r²SCAN, harmonic gives KAgS [P-6m2] (element: K) a single-axis r.m.s. atomic displacement √⟨u²⟩ of K at T = 298 K (r2SCAN meta-GGA) of 0.142 Å.